DFT results

In0.75Ga0.25As0.5Sb0.5/In0.0625Al0.3125Ga0.625Sb on InAs(001) | HSE06+SOC | conduction-band offset (In0.0625Al0.3125Ga0.625Sb minus In0.75Ga0.25As0.5Sb0.5): 0.877 eV | valence-band offset (In0.75Ga0.25As0.5Sb0.5 minus In0.0625Al0.3125Ga0.625Sb): -0.0716 eV | computed bandgap of In0.75Ga0.25As0.5Sb0.5: 0.156 eV | computed bandgap of In0.0625Al0.3125Ga0.625Sb: 0.961 eV
film of ScAl3(100) on MgH2(100) | r2SCAN+rVV10 (remark: this method failed a lab check: work of separation) | interfacial work of separation: 0.988 J/m^2
HfPdSn(100)/ZrSiO4(100) stack | r2SCAN+rVV10 with HSE06 band edges | valence-band offset (HfPdSn minus ZrSiO4): 4.65 eV | conduction-band offset (HfPdSn minus ZrSiO4): -1.26 eV
film of SrGa4(112) on CuAl(001) | r2SCAN+rVV10 | interfacial work of separation: 1.99 J/m^2 | shortest film–substrate distance: 2.35 Å | ΔΦ (SrGa4 relative to CuAl): -0.655 eV
Si0.125Ge0.875/Si0.6875Ge0.3125 on Si0.53125Ge0.46875(001) | HSE06+SOC | conduction-band offset (Si0.6875Ge0.3125 minus Si0.125Ge0.875): -0.368 eV | valence-band offset (Si0.125Ge0.875 minus Si0.6875Ge0.3125): 0.520 eV | computed bandgap of Si0.125Ge0.875: 0.760 eV | computed bandgap of Si0.6875Ge0.3125: 0.912 eV
CaO2(001)/K2PtCl4(001) stack | r2SCAN+rVV10 with HSE06 band edges | valence-band offset (CaO2 minus K2PtCl4): -0.775 eV | conduction-band offset (CaO2 minus K2PtCl4): 1.26 eV
SiGe(110)/NaCl(110) stack | r2SCAN+rVV10 with HSE06 band edges | valence-band offset (SiGe minus NaCl): 4.59 eV | conduction-band offset (SiGe minus NaCl): -1.08 eV
film of Ag(100) on Y2O3(110) | r2SCAN+rVV10 (remark: this method failed a lab check: work of separation) | interfacial work of separation: 0.853 J/m^2